{"formula": "Nb₂PdS₃Se₃", "sg": "No. 8", "case": "two-dimensional structure, number of layers: 2", "xc": "r²SCAN+D3(BJ)", "cleavage energy [J/m²]": 0.46}
{"formula": "WPtTe4", "sg": "P21/m", "xc": "r²SCAN+D3(BJ)", "volume [Å³ per atom]": 26.6}